tetragonal Pb₂GaTaN₄ (space group P4mm, No. 99), at 9 GPa / GGA-PBEsol / volume per atom 14 Å3/atom